Computed values

Crystal	Space group	Case	Functional	Ionization energy [eV]
As₂CdSr₂	Cmc2₁	(100) surface plane, 4.4 Å film	r²SCAN+D3(BJ)-ATM	3.20
Bi₂Br₇Rb	P1̄	(110) surface plane, 12.7 Å film	r2SCAN	5.91